Within r²SCAN, Y₂Mg₂O₅ in No. 164 is found to have a mass density of 4.51 g cm⁻³, a formation energy with respect to competing phases of 73 meV/atom and a cohesive energy per atom of 6.27 eV/atom.